Calculations on the (10-10) face of Nb<sub>2</sub>IrCo<sub>3</sub> [P6<sub>3</sub>/mmc] (12.3 Å thick film) with hybrid DFT (HSE06) yield a theoretical electronic band gap of 0.00 eV.